formula	space group	system	functional	result	expt.
Pb3Zr2SnO9	P3m1	using the Pb3Zr2TiO9 cell parameters	AM05	calculated smallest valence-to-conduction band gap at the same k-point 3.022 eV	-
Ir4Bi4Se3S	R3	-	WC	calculated smallest valence-to-conduction band gap at the same k-point 1.039 eV	-
LuYTa2O8	P2	-	HSE06 hybrid DFT	calculated smallest valence-to-conduction band gap at the same k-point 6.198 eV; harmonic mean of the directional hole effective masses 2.184 m0; VRH shear modulus G 68.26 GPa; Hill-averaged Young's modulus 172.8 GPa; isotropic Poisson ratio (VRH) 0.266; longitudinal sound velocity v_l (polycrystalline) 4.993 km/s	-
wurtzite CdS	-	uniaxially strained by -2.25% along [1-100], zero transverse strain	HISS+SOC	calculated smallest valence-to-conduction band gap at the same k-point 2.689 eV; total energy per atom referenced to zero strain 3.730 meV per atom; uniaxial stress (tension positive) -2.111 GPa	unstrained CdS (P63mc): band gap 2.42 eV (bulk)
Zn2STe	P3m1	+2% [11-20] uniaxial strain	LMBJ	calculated smallest valence-to-conduction band gap at the same k-point 1.663 eV	-
In2GaAlP4	Cm	-1.2% biaxial strain parallel to (100)	LMBJ	calculated smallest valence-to-conduction band gap at the same k-point 1.996 eV	-
MgHgSe2	R-3m	-	HSE06 hybrid DFT	calculated smallest valence-to-conduction band gap at the same k-point 2.155 eV	-
LiThNSe	R-3m	-	HSE06 hybrid DFT	calculated smallest valence-to-conduction band gap at the same k-point 2.907 eV	-
CdZn3S2Se2	Amm2	-	GW (G0W0 from r²SCAN)	calculated smallest valence-to-conduction band gap at the same k-point 2.378 eV	-
Ga3As2Sb	P3m1	-	r²SCANh	calculated smallest valence-to-conduction band gap at the same k-point 0.384 eV	-
ScAsSe3	P21/m	-	r²SCAN50	calculated smallest valence-to-conduction band gap at the same k-point 2.930 eV	-
scheelite-type HfGeO4	-	-	r2SCAN meta-GGA	calculated smallest valence-to-conduction band gap at the same k-point 5.136 eV	-
CsLiCu2Br4	I222	uniaxially strained by +1% along [100], zero transverse strain	vdW-DF3-opt1	calculated smallest valence-to-conduction band gap at the same k-point 2.743 eV	-
B7P2As3Sb2	R3m	-	HSE06 hybrid DFT	calculated smallest valence-to-conduction band gap at the same k-point 2.085 eV	-
TaSbV2O10	Amm2	-	r2SCAN meta-GGA	calculated smallest valence-to-conduction band gap at the same k-point 2.165 eV	-
NbIrSi	F-43m	-	HSE06 hybrid DFT	calculated smallest valence-to-conduction band gap at the same k-point 1.741 eV	-